Calculated properties

When Sc3GaAl2N6 in P-3m1 is calculated with DFT-LDA, the formation energy is -1.73 eV/atom.
We ran r2SCAN meta-GGA on ordered HgS$_{0.5}$Se$_{0.25}$Te$_{0.25}$ in C2/m and found that its formation energy is -0.07 eV/atom.
When InGeI$_{2}$Br in Cm is calculated with DFT-LDA, the formation energy is -0.73 eV/atom.
We ran r²SCAN+D3(BJ)-ATM on AgCd$_{2}$InSe$_{4}$ in Cm and found that its formation energy is -0.61 eV/atom.
We ran SevenNet-l3i5 (machine-learned potential) on La$_{2}$PtAuZn$_{4}$ in Amm2 and found that its formation energy is -0.65 eV/atom.
When BaLa2InN in P4/mmm is calculated with BLYP (remark: doubtful: it includes the strain energy of another functional's geometry), the formation energy is -0.79 eV/atom.
When RbNaZnO$_{2}$ in I4mm is calculated with DFT-LDA, the formation energy is -1.35 eV/atom.
We ran MACE-MPA-0 (machine-learned potential) on Zr2TiGeO8 in Imm2 and found that its formation energy is -2.93 eV/atom.
We ran r2SCAN meta-GGA on NbAu in Cmme and found that its formation energy is -0.15 eV/atom.
When Ag$_{2}$CuSiS$_{4}$ in I$\bar{4}$ is calculated with HSE06 hybrid DFT, the formation energy is -0.38 eV/atom.
We ran r2SCAN meta-GGA on RbZnInBr$_{6}$ in P312 and found that its formation energy is -1.35 eV/atom.
We ran DFT (PBEsol) on ZrRuPtZn in Pmmm and found that its formation energy is -0.66 eV/atom.